Calculated properties

At the r²SCAN + Landauer transport level, S at the asymmetric 35.4° grain boundary (1 -4 1)/(-11 -4 5) (Σ27) in L12 Al3Sc (lowest-energy solute arrangement identified, 1.88 per nm²) (remark: this method missed its lab check on pure metals' clean boundaries; the solute changed the boundary's structure; a lower structure may exist) shows a Δγ_GB (specific resistance change from the clean GB) of 0.25 fΩ m², a resistance-area product of 2.01 fΩ m², a mean electron reflectivity seen from the (1 -4 1) grain of 54.0 %, a mean electron reflectivity seen from the (-11 -4 5) grain of 52.9 % and a Landauer conductance per unit area of 0.2656 ×10¹⁵ S/m².
At the PBEsol + Landauer transport level, S at the (221)[1-10] Σ9 STGB of bcc Mo (substitutional solute on the Mo site, 3.36 atoms nm⁻²) (remark: the same calculation in r2SCAN missed its lab check on pure metals' clean boundaries; may not be converged) shows a Δγ_GB (specific resistance change from the clean GB) of 0.19 fΩ m², a resistance-area product of 1.04 fΩ m², a mean electron reflection probability of 56.2 % and a Landauer conductance per unit area of 0.5425 ×10¹⁵ S/m².
At the LAK + Landauer transport level, substitutional Si on Al sites at the Σ3 (111)[1-10] STGB in CsCl-structured NiAl (1.76 at/nm² of solute) (remark: the same calculation in r2SCAN missed its lab check on pure metals' clean boundaries; may not be converged) shows a Δγ_GB (specific resistance change from the clean GB) of 0.032 fΩ m², a resistance-area product of 0.750 fΩ m², a mean electron reflection probability of 44.7 % and a Landauer conductance per unit area of 0.5963 ×10¹⁵ S/m².
According to PBEsol + Landauer transport, Ru at the Σ5 (210)[001] symmetric tilt grain boundary in fcc Cu (substituting for Cu, 7.0 solute atoms per nm²) (remark: the same calculation in r2SCAN missed its lab check on pure metals' clean boundaries; what a magnetic solute adds depends strongly on the functional; the functionals differ on the solute's moment; may not be converged) has a Δγ_GB (specific resistance change from the clean GB) of 0.542 fΩ m², a resistance-area product of 0.681 fΩ m², a mean electron reflection probability of 44.2 % and a Landauer conductance per unit area of 0.6484 ×10¹⁵ S/m².
At the LAK + Landauer transport level, C substituting for Si at the (131) twin boundary in C54 TiSi2 (2.74 solute atoms per nm², with a the shortest axis and c the longest) (remark: the same calculation in r2SCAN missed its lab check on pure metals' clean boundaries; may not be converged) shows a Δγ_GB (specific resistance change from the clean GB) of 0.070 fΩ m², a resistance-area product of 1.98 fΩ m², a mean electron reflection probability of 55.4 % and a Landauer conductance per unit area of 0.2802 ×10¹⁵ S/m².
According to r²SCAN + Landauer transport, the O-decorated (11-23)[1-100] symmetric tilt grain boundary in hcp Ru (interstitial solute, areal density 3.63 nm⁻²) (remark: this method missed its lab check on pure metals' clean boundaries; may not be converged) has a Δγ_GB (specific resistance change from the clean GB) of 0.038 fΩ m², a resistance-area product of 0.687 fΩ m², a mean electron reflection probability of 54.5 % and a Landauer conductance per unit area of 0.7927 ×10¹⁵ S/m².
At the PBEsol + Landauer transport level, N at the Σ5 (001) twist grain boundary in fcc Rh (interstitial, 2.77 solute atoms per nm²) (remark: the same calculation in r2SCAN missed its lab check on pure metals' clean boundaries; may not be converged) shows a Δγ_GB (specific resistance change from the clean GB) of 0.048 fΩ m², a resistance-area product of 0.470 fΩ m², a mean electron reflection probability of 52.6 % and a Landauer conductance per unit area of 1.119 ×10¹⁵ S/m².
At the PBEsol + Landauer transport level, F at the Σ5 [001] symmetric tilt grain boundary with (210) boundary plane in fcc Ir (substitutional solute on the Ir site, 3.03 atoms nm⁻²) (remark: the same calculation in r2SCAN missed its lab check on pure metals' clean boundaries; the solute changed the boundary's structure) shows a Δγ_GB (specific resistance change from the clean GB) of 0.307 fΩ m², a resistance-area product of 0.757 fΩ m², a mean electron reflection probability of 61.0 % and a Landauer conductance per unit area of 0.8048 ×10¹⁵ S/m².
At the r²SCAN + Landauer transport level, (111)-twinned MnP-type NiSi with Ni replaced by S at the twin boundary (2.63 at/nm² of solute) (remark: this method missed its lab check on pure metals' clean boundaries; may not be converged) shows a Δγ_GB (specific resistance change from the clean GB) of 0.25 fΩ m², a resistance-area product of 1.81 fΩ m², a mean electron reflection probability of 52.5 % and a Landauer conductance per unit area of 0.2907 ×10¹⁵ S/m².
At the PBEsol + Landauer transport level, S substituting for Si at the Σ5 (310)[001] symmetric tilt grain boundary in fluorite CoSi2 (1.12 at/nm² of solute) (remark: the same calculation in r2SCAN missed its lab check on pure metals' clean boundaries; a lower structure may exist; may not be converged) shows a Δγ_GB (specific resistance change from the clean GB) of 0.23 fΩ m², a resistance-area product of 2.45 fΩ m², a mean electron reflection probability of 66.5 % and a Landauer conductance per unit area of 0.2710 ×10¹⁵ S/m².
According to r²SCAN + Landauer transport, interstitial F at the Σ3 (111)[1-10] symmetric tilt grain boundary in CsCl-type RuAl (3.24 solute atoms per nm²) (remark: this method missed its lab check on pure metals' clean boundaries; may not be converged) has a Δγ_GB (specific resistance change from the clean GB) of -0.18 fΩ m², a resistance-area product of 1.33 fΩ m², a mean electron reflection probability of 64.8 % and a Landauer conductance per unit area of 0.4886 ×10¹⁵ S/m².
At the r²SCAN + Landauer transport level, S at the 52.2° Σ75 (3 -4 0)/(2 -11 10) asymmetric GB in bcc W (lowest-energy solute arrangement identified, 2.66 per nm²) (remark: this method missed its lab check on pure metals' clean boundaries) shows a Δγ_GB (specific resistance change from the clean GB) of 0.21 fΩ m², a resistance-area product of 1.84 fΩ m², a mean electron reflectivity seen from the (3 -4 0) grain of 59.8 %, a mean electron reflectivity seen from the (2 -11 10) grain of 60.2 % and a Landauer conductance per unit area of 0.3263 ×10¹⁵ S/m².